DFT results

1. AbA-BcB-AbA-BcB-stacked 4-layer MoSe2, site letters run upward through the stack, cations lowercase and anions uppercase: LDA (remark: not checked against measurements) lattice constant (fixed at the lone layer's) 3.244 Å, electrostatic potential step (vacuum above minus below) -70.2 mV, out-of-plane 2D polarization (positive upward) -0.622 pC/m
2. antiparallel bilayer SnS2 sliding from AbC AcB to AbC BaC stacking, site letters run upward through the stack, cations lowercase and anions uppercase: optB86b-vdW (remark: not checked against measurements) lattice constant (fixed at the lone layer's) 3.669 Å, change in the electrostatic potential step (vacuum above minus below) -35.1 mV, switchable 2D polarization (half the magnitude of the change in the vertical dipole per area) 0.156 pC/m, 2D elastic constant C11 of one layer 73.3 N/m, 2D elastic constant C12 of one layer 17.4 N/m
3. bilayer of WSSe (Se-W-S from the bottom) on WSSe (S-W-Se from the bottom) sliding from AbA BcB to AbA CaC stacking, site letters run upward through the stack, cations lowercase and anions uppercase: r²SCAN+rVV10 (remark: not checked against measurements) lattice constant (fixed at the lone layer's) 3.237 Å, magnitude of the electrostatic potential step across a lone WSSe layer on this lattice 0.716 V, change in the electrostatic potential step (vacuum above minus below) 71.1 mV, switchable 2D polarization (half the magnitude of the change in the vertical dipole per area) 0.315 pC/m, interlayer binding energy 21.25 meV/Å², sliding barrier 12.68 meV per unit cell
4. trilayer slab of one MoS2 layer beneath two WS2 layers with atomic planes in the sequence AbA BaB AcA from bottom to top, registry given bottom first, anions in caps, strained to a shared lattice constant a: optB86b-vdW (remark: not checked against measurements) lattice constant 3.166 Å, interlayer binding energy (per interface) 25.11 meV/Å², electrostatic potential step (vacuum above minus below) -22.7 mV, out-of-plane 2D polarization (positive upward) -0.201 pC/m
5. 4-layer stack of H-MoTe2 in AbA CaC AcA CaC stacking, site letters run upward through the stack, cations lowercase and anions uppercase: optB86b-vdW (remark: not checked against measurements) lattice constant (fixed at the lone layer's) 3.518 Å, interlayer binding energy (per interface) 25.71 meV/Å², electrostatic potential step (vacuum above minus below) 56.1 mV, out-of-plane 2D polarization (positive upward) 0.497 pC/m
6. α-In2Se3 bilayer whose upper layer (4-fold side down) shifts laterally from BcCaB to CaAbC over an AcBbA lower layer (4-fold side up), biaxial strain of +4%, stacking sequence read from the bottom up, capital letters denote anions: rev-vdW-DF2 (remark: not checked against measurements) lattice constant (fixed at the lone layer's with this strain) 4.219 Å, change in the electrostatic potential step (vacuum above minus below) -38.3 mV, switchable 2D polarization (half the magnitude of the change in the vertical dipole per area) 0.170 pC/m, 2D elastic constant C11 of one layer 49.0 N/m, 2D elastic constant C12 of one layer 18.3 N/m
7. WS2 (4 layers, stacking order AbA CaC BcB CbC), site letters run upward through the stack, cations lowercase and anions uppercase: r²SCAN+rVV10 lattice constant (fixed at the lone layer's) 3.173 Å
8. 5-layer stack of BN in Ab Bc Cb Bc Cb stacking, site letters run upward through the stack, cations lowercase and anions uppercase: rev-vdW-DF2 (remark: not checked against measurements) lattice constant (fixed at the lone layer's) 2.509 Å, interlayer binding energy (per interface) 21.20 meV/Å², electrostatic potential step (vacuum above minus below) 138.3 mV, out-of-plane 2D polarization (positive upward) 1.225 pC/m
9. 0°-aligned HfS2-on-ZrS2 heterobilayer shifting laterally from AbC AbC to AbC BcA registry, registry given bottom first, anions in caps, strained to a shared lattice constant a: rev-vdW-DF2 (remark: not checked against measurements) lattice constant 3.637 Å, change in the electrostatic potential step (vacuum above minus below) -19.0 mV, switchable 2D polarization (half the magnitude of the change in the vertical dipole per area) 0.084 pC/m
10. antiparallel bilayer ZrSe2 sliding from AbC AcB to AbC BaC stacking, biaxial strain of +4%, stacking sequence read from the bottom up, capital letters denote anions: rev-vdW-DF2 (remark: not checked against measurements) lattice constant (fixed at the lone layer's with this strain) 3.919 Å, change in the electrostatic potential step (vacuum above minus below) -94.4 mV, switchable 2D polarization (half the magnitude of the change in the vertical dipole per area) 0.418 pC/m, 2D elastic constant C11 of one layer 52.2 N/m, 2D elastic constant C12 of one layer 5.6 N/m
11. antiparallel bilayer PtSe2 sliding from AbC AcB to AbC BaC stacking, biaxial strain of -4%, stacking sequence read from the bottom up, capital letters denote anions: rev-vdW-DF2 (remark: not checked against measurements) lattice constant (fixed at the lone layer's with this strain) 3.564 Å, change in the electrostatic potential step (vacuum above minus below) -146.9 mV, switchable 2D polarization (half the magnitude of the change in the vertical dipole per area) 0.651 pC/m, 2D elastic constant C11 of one layer 76.1 N/m, 2D elastic constant C12 of one layer 26.0 N/m
12. 4-layer stack of InSe in AbbA CaaC AbbA BaaB stacking, site letters run upward through the stack, cations lowercase and anions uppercase: LDA (remark: not checked against measurements) lattice constant (fixed at the lone layer's) 3.951 Å, electrostatic potential step (vacuum above minus below) -1.6 mV, out-of-plane 2D polarization (positive upward) -0.014 pC/m